| crystal | space group | case | theory | remark | result |
|---|---|---|---|---|---|
| TlCaBr3 | Pm-3m | on the lattice of CsCaBr3 | r2SCAN meta-GGA | - | mean NN distance 3.094 Å; mean Tl-site bond distance (CN = 12) 4.041 Å |
| ordered GaP0.75As0.25 | P-4m2 | -2.4% biaxial strain in the (001) plane, other dimensions held | DFT-LDA | - | mean NN distance 2.314 Å; shortest Ga–X distance (X in the first shell) 2.306 Å; maximum distance from Ga to its first-shell neighbors 2.367 Å |
| HfMoTe4 | - | sheet, +0.8% biaxial strain in its plane | r2SCAN meta-GGA | doubtful: the cells may differ in a second way, such as a distortion that only some of them made, so their differences needn't come from the stated change | mean NN distance 2.792 Å; thickness between the outermost atoms 3.688 Å; shortest Hf–X distance (X in the first shell) 2.854 Å; maximum distance from Hf to its first-shell neighbors 2.893 Å |
| Ge2Bi2Te5 | Cm | +1.6% biaxial strain in the (001) plane, other dimensions held | DFT (PBE) | - | mean NN distance 2.874 Å; shortest Ge–X distance (X in the first shell) 2.743 Å; maximum distance from Ge to its first-shell neighbors 3.446 Å |
| Ti3VO8 | P-4m2 | +3% uniaxial strain along [001], other dimensions held | DFT (PBE) | - | mean NN distance 1.948 Å; shortest O–X distance (X in the first shell) 1.937 Å; maximum distance from O to its first-shell neighbors 2.044 Å |
| Sn5S3Se7 | Cm | +3.6% shear strain between [010] and [100] | PBE+D3(BJ) | - | mean NN distance 2.639 Å; shortest Sn–X distance (X in the first shell) 2.582 Å; maximum distance from Sn to its first-shell neighbors 2.762 Å |
| GeBiSbS4 | - | two-dimensional (2D) nanosheet, +1% biaxial strain in its plane | DFT (PBEsol) | - | mean NN distance 2.692 Å; thickness between the outermost atoms 9.536 Å; shortest S–X distance (X in the first shell) 2.657 Å; maximum distance from S to its first-shell neighbors 2.956 Å |
| wurtzite AlSb | P63mc | +3% shear strain between [1-100] and [0001] | DFT (PBEsol) | - | mean NN distance 2.663 Å; shortest Sb–X distance (X in the first shell) 2.661 Å; maximum distance from Sb to its first-shell neighbors 2.678 Å |
| ordered Mo0.5W0.5O3 | P4mm | -3.6% uniaxial strain along [110] | DFT (PBE) | doubtful: the cells may differ in a second way, such as a distortion that only some of them made, so their differences needn't come from the stated change | mean NN distance 1.797 Å; maximum distance from O to its first-shell neighbors 1.928 Å |
| YVS6 | - | two-dimensional (2D) nanosheet, +2.4% biaxial strain in its plane | DFT (PBEsol) | - | mean NN distance 2.283 Å; thickness between the outermost atoms 6.123 Å; shortest V–X distance (X in the first shell) 2.405 Å; maximum distance from V to its first-shell neighbors 2.671 Å |
| GeO | - | two-dimensional (2D) nanosheet | r2SCAN meta-GGA | - | mean NN distance 1.939 Å; thickness between the outermost atoms 2.289 Å; a 2.966 Å; b lattice parameter 4.326 Å; mean Ge-site bond distance (CN = 3) 1.940 Å |
| FeCoPtNi | Pmmm | +1.6% biaxial strain in the (010) plane, other dimensions held | DFT (PBEsol) | - | mean NN distance 2.563 Å; shortest Co–X distance (X in the first shell) 2.563 Å; maximum distance from Co to its first-shell neighbors 2.611 Å |